With r2SCAN+rVV10 with HSE06 band edges, we obtain for a cubic LiBr (110)/tetragonal Cu₂ZnGeS₄ (110) stack, fit 2 a valence band offset ΔEv (positive if lower in Cu₂ZnGeS₄) of -1.13 eV and a conduction band offset ΔEc (positive if lower in Cu₂ZnGeS₄) of 3.35 eV.

With r2SCAN, we obtain for CoTaSi (Pnma, #62) a density of 11.38 g/cm3, a decomposition energy (negative if stable) of -119 meV per atom, an E_coh of 6.46 eV per atom and a density of states at the Fermi level of 0.22 per eV per atom.

Calculations on NaCl-type LiI (100)/cubic RbH (100) with r2SCAN+rVV10 yield a work of separation (WoS) of 0.226 J/m², a minimum interfacial distance of 3.55 Å and an interface dipole of 0.843 eV.

With r2SCAN+rVV10, we obtain for cubic NbC (100)/hexagonal AlN (101̄0) a minimum interfacial distance of 2.27 Å and an interface dipole of -0.454 eV.